Simulation summary

1. MnMgCa₃O₆ in R3̄c: r²SCAN+U elastic stiffness constant C11 238 GPa, elastic stiffness constant C12 87.6 GPa, elastic stiffness constant C13 57.3 GPa, elastic stiffness constant C33 321 GPa, elastic stiffness constant C44 76.5 GPa, elastic stiffness constant C14 9.0 GPa
2. InCoLa₃S₇ in P6₃: r²SCAN electric field gradient V_zz at La -10.3 ×10²¹ V/m², La quadrupolar asymmetry parameter η_Q 0.82, modulus of the lanthanum nuclear quadrupole coupling e²Qq/h 51.2 MHz, highest La NQR frequency 10.2 MHz, electric field gradient V_zz at Co 10.3 ×10²¹ V/m², Co quadrupolar asymmetry parameter η_Q 0.00